DFT results

r2SCAN run on cesium scandium telluride (CsScTe2) (C2/c, #15) finished: volumetric mass density = 4.02 g/cm³, E_coh = 3.71 eV atom⁻¹
r2SCAN run on Hf2N2Te (C2/c, #15) finished: volumetric mass density = 9.07 g/cm³, ΔE vs. competing phases = -44 meV atom⁻¹, E_coh = 6.57 eV atom⁻¹
r2SCAN run on rubidium tantalum niobium sulfide (RbTa22Nb4S4) (P4/mmm, #123) finished: volumetric mass density = 12.77 g/cm³, ΔE vs. competing phases = 12 meV atom⁻¹, E_coh = 7.22 eV atom⁻¹, DOS at EF = 0.91 per eV per atom
r2SCAN run on barium beryllium oxide (BaBeO2) (I-42d, #122) finished: volumetric mass density = 5.87 g/cm³, ΔE vs. competing phases = 202 meV atom⁻¹, E_coh = 5.59 eV atom⁻¹
r2SCAN run on ordered Hf0.25Ti0.75SiO4 (P-4m2, #115) finished: volumetric mass density = 4.79 g/cm³, ΔE vs. competing phases = 105 meV atom⁻¹, E_coh = 6.66 eV atom⁻¹
r2SCAN run on KTa8C4Se8 (P-3m1) finished: volumetric mass density = 8.22 g/cm³, ΔE vs. competing phases = -11 meV atom⁻¹, E_coh = 6.44 eV atom⁻¹, DOS at EF = 0.27 per eV per atom
r2SCAN+rVV10 run on cadmium sulfide (CdS) (P63/mmc, #194) finished: volumetric mass density = 5.03 g/cm³, E_coh = 2.92 eV atom⁻¹; vs experiment: CdS (P63mc): cohesive energy 131.6 kcal/mol; CdS (hexagonal, P63mc): density 4.82 g/cm³ (298 K)
r2SCAN run on bismuth hafnium tantalum oxide (BiHfTaO6) (P312, #149) finished: volumetric mass density = 8.93 g/cm³, ΔE vs. competing phases = 71 meV atom⁻¹, E_coh = 6.55 eV atom⁻¹